Calculated properties

* CoBe3 [Fm-3m]: r2SCAN shear modulus 93 GPa, Young's modulus 232 GPa
* TaI$_{3}$Br [Pm]: r2SCAN+rVV10 formation energy -0.7 eV per atom
* CuNb2Te4 [P-3m1]: r2SCAN+D4 volume 24 Å³ per atom
* K$_{2}$Se$_{2}$ [P-62m]: HSEsol formation energy -1.0 eV per atom
* CuNi2O3 [C2]: r2SCAN+U calculated band gap 0.9 eV
* NiOsAl$_{2}$ [I4/mmm]: r2SCAN shear modulus 107 GPa, Young's modulus 275 GPa
* Rb2SnO2F2 [I4/mmm]: r2SCAN formation energy -2.4 eV per atom
* MnTiSe$_{2}$ [P-3m1], double counting: following, kelvin: 600: PBEsol+DMFT at 600 K, paramagnetic paramagnet's largest lasting local moment along one axis by DMFT 4.7 μB, largest instantaneous local moment along one axis by DMFT 4.76 μB